DFT results

- C$_{11}$H$_{11}$N$_{3}$O$_{2}$ in Cc: r2SCAN + spin-orbit coupling valence-band spin splitting Δ$_{v}$ 0.00 meV, conduction-electron spin splitting 0.00 meV
- Ga$_{4}$BaTe$_{7}$ in Pmn2$_{1}$: r2SCAN + spin-orbit coupling valence-band spin splitting Δ$_{v}$ 0.00 meV, conduction-electron spin splitting 25 meV
- C$_{19}$H$_{15}$N$_{3}$O$_{2}$ in P-1: r2SCAN + spin-orbit coupling valence-band spin splitting Δ$_{v}$ 0.00 meV, valence-band spin-splitting coefficient α 0.00 eV Å, conduction-electron spin splitting 0.00 meV, CB spin-splitting coefficient α 0.00 eV Å
- Cd$_{2}$Li$_{2}$O$_{3}$ in C2/m: r2SCAN + spin-orbit coupling valence-band spin splitting Δ$_{v}$ 0.00 meV, valence-band spin-splitting coefficient α 0.00 eV Å, conduction-electron spin splitting 0.00 meV, CB spin-splitting coefficient α 0.00 eV Å
- RbKAgBi in Amm2: r2SCAN + spin-orbit coupling valence-band spin splitting Δ$_{v}$ 28 meV, conduction-electron spin splitting 0.00 meV, CB spin-splitting coefficient α 0.11 eV Å
- BOF (boron oxyfluoride) in Cm: r2SCAN + spin-orbit coupling valence-band spin splitting Δ$_{v}$ 1 meV, conduction-electron spin splitting 0.00 meV
- HgPbCl$_{4}$ in C2/c: r2SCAN + spin-orbit coupling valence-band spin splitting Δ$_{v}$ 0.00 meV, valence-band spin-splitting coefficient α 0.00 eV Å, conduction-electron spin splitting 0.00 meV, CB spin-splitting coefficient α 0.00 eV Å
- ScHfTaO6 in P42nm: r2SCAN + spin-orbit coupling valence-band spin splitting Δ$_{v}$ 0.00 meV, conduction-electron spin splitting 14 meV
- NH4VO2(HPO4) in Pca21: r2SCAN + spin-orbit coupling valence-band spin splitting Δ$_{v}$ 0.00 meV, conduction-electron spin splitting 0.00 meV
- C24H28O11S2 in C2: r2SCAN + spin-orbit coupling valence-band spin splitting Δ$_{v}$ 0.00 meV, conduction-electron spin splitting 0.00 meV
- ZnV2O6 in P-31m: r2SCAN + spin-orbit coupling valence-band spin splitting Δ$_{v}$ 0.00 meV, valence-band spin-splitting coefficient α 0.00 eV Å, conduction-electron spin splitting 0.00 meV, CB spin-splitting coefficient α 0.00 eV Å
- Ce$_{2}$TlCs$_{3}$S$_{6}$ in C2/m: r2SCAN + spin-orbit coupling valence-band spin splitting Δ$_{v}$ 0.00 meV, valence-band spin-splitting coefficient α 0.00 eV Å, conduction-electron spin splitting 0.00 meV, CB spin-splitting coefficient α 0.00 eV Å
- HfKCsO$_{3}$ in Cmcm: r2SCAN + spin-orbit coupling valence-band spin splitting Δ$_{v}$ 0.00 meV, valence-band spin-splitting coefficient α 0.00 eV Å, conduction-electron spin splitting 0.00 meV, CB spin-splitting coefficient α 0.00 eV Å
- PbCl$_{6}$F$_{2}$ in P-1: r2SCAN + spin-orbit coupling valence-band spin splitting Δ$_{v}$ 0.00 meV, valence-band spin-splitting coefficient α 0.00 eV Å, conduction-electron spin splitting 0.00 meV, CB spin-splitting coefficient α 0.00 eV Å
- NbCuO$_{3}$ in P2$_{1}$/c: r2SCAN + spin-orbit coupling valence-band spin splitting Δ$_{v}$ 0.00 meV, valence-band spin-splitting coefficient α 0.00 eV Å, conduction-electron spin splitting 0.00 meV, CB spin-splitting coefficient α 0.00 eV Å
- Tl2GeAs2S6 in P-3: r2SCAN + spin-orbit coupling valence-band spin splitting Δ$_{v}$ 0.00 meV, valence-band spin-splitting coefficient α 0.00 eV Å, conduction-electron spin splitting 0.00 meV, CB spin-splitting coefficient α 0.00 eV Å
- SnIrZrLi in F-43m: r2SCAN + spin-orbit coupling valence-band spin splitting Δ$_{v}$ 6 meV, valence-band spin-splitting coefficient α 0.13 eV Å, conduction-electron spin splitting 0.00 meV
- AlInPbCl$_{6}$ in P312: r2SCAN + spin-orbit coupling valence-band spin splitting Δ$_{v}$ 3 meV, conduction-electron spin splitting 290 meV
- InNi$_{2}$Zr$_{2}$Sb in Pm: r2SCAN + spin-orbit coupling valence-band spin splitting Δ$_{v}$ 0.00 meV, valence-band spin-splitting coefficient α 0.11 eV Å, conduction-electron spin splitting 6 meV, CB spin-splitting coefficient α 0.19 eV Å
- MgHgO2 in R-3m: r2SCAN + spin-orbit coupling valence-band spin splitting Δ$_{v}$ 0.00 meV, valence-band spin-splitting coefficient α 0.00 eV Å, conduction-electron spin splitting 0.00 meV, CB spin-splitting coefficient α 0.00 eV Å
- AgBa$_{2}$N in R3m: r2SCAN + spin-orbit coupling valence-band spin splitting Δ$_{v}$ 110 meV, conduction-electron spin splitting 0.00 meV
- Pb4VO5(BO3) in P21/c: r2SCAN + spin-orbit coupling valence-band spin splitting Δ$_{v}$ 0.00 meV, valence-band spin-splitting coefficient α 0.00 eV Å, conduction-electron spin splitting 0.00 meV, CB spin-splitting coefficient α 0.00 eV Å
- Ti$_{2}$Ag$_{2}$P$_{2}$S$_{11}$ in Pnma: r2SCAN + spin-orbit coupling valence-band spin splitting Δ$_{v}$ 0.00 meV, valence-band spin-splitting coefficient α 0.00 eV Å, conduction-electron spin splitting 0.00 meV, CB spin-splitting coefficient α 0.00 eV Å
- AlNaRb$_{2}$O$_{3}$ in C2/m: r2SCAN + spin-orbit coupling valence-band spin splitting Δ$_{v}$ 0.00 meV, valence-band spin-splitting coefficient α 0.00 eV Å, conduction-electron spin splitting 0.00 meV, CB spin-splitting coefficient α 0.00 eV Å